Computed values

Compound & Symmetry & System & Theory & D(E) averaged from about 0.4 eV below to about 0.4 eV above E_F [states/eV per atom] \\
\hline
Ca₂Pt₃AuGe₄ & P4̄m2 & neutral Au interstitial (Auᵢ), supercell of 30 atoms & LDA & 0.419 \\
IrCoCu2Al6 & P3m1 & Mn substituting for Ir, 1 in 4 & HSE06 & 0.259 \\
RuPtNi2Al4 & P4/mmm & Au substituting for Ni (site 1 of 2), 1 in 8 & r²SCAN & 0.370 \\
ZnAl & P4/mmm & Cu replacing Zn (Cu_{Zn}), 1 out of 16 & r²SCAN & 0.294 \\